{"formula": "LiGaH4", "sg": "I-42m", "xc": "r2SCAN+rVV10", "net magnetic moment μ [μB/atom]": 0.0}
{"formula": "Tl5SbO5", "sg": "No. 36", "xc": "r²SCAN", "theoretical density [g/cm³]": 9.07, "energy relative to the most stable decomposition products [meV atom⁻¹]": -44, "energy of cohesion [eV per atom]": 3.51}